{"compound": "trigonal HgTiN2", "space_group": "P3m1, no. 156", "system": "(11-20) slab, 6.9 Å film", "method": "HSE06 hybrid DFT", "ionization potential [eV]": 5.15}